Calculations on AlInScAg in Pmmm, orthorhombic (uniaxially strained by -1.5% along [010]) with SCAN+rVV10 yield a mean atomic volume of 18.8 Å3/atom.